First-principles data

Task: estimate the r2SCAN on HSE06 geometries result for a manganese-on-silicon substitution (Mn_Si) in 4H-SiC in P6_3mc (4H polytype, charge state +1, S = 1, at the hexagonal Si site, approximately C_3v symmetry) (remark: may be spin-contaminated).
Answer: total spin-up minus spin-down population of the C atoms -0.47 electrons, total spin-up minus spin-down population of the Mn atoms 2.33 electrons and total spin-up minus spin-down population of the Si atoms 0.14 electrons